Simulation summary

When cobalt-site ruthenium in SnCo2La5 in Fmmm, orthorhombic (1/8 substitution) is calculated with HSE12s, the N(E) within ~0.4 eV of EF is 0.812 states/eV per atom.

We ran PBEsol on a neutral palladium-site vacancy in Pd2Rh5Ru in I4/mmm, tetragonal (supercell size: 32 atoms) and found that its N(E) within ~0.4 eV of EF is 1.296 states/eV per atom.

We ran PBEsol on palladium-site copper in Pd2P in Fm-3m, cubic (1/16 substitution) and found that its N(E) within ~0.4 eV of EF is 0.621 states/eV per atom.

When InFe2Ba3O9 in P-3m1, trigonal is calculated with r2SCAN+rVV10, the N(E) within ~0.4 eV of EF is 0.142 states/eV per atom, the spin polarization P close to the Fermi level is 60.16 % and the max. atomic spin moment ms is 3.010 μ_B.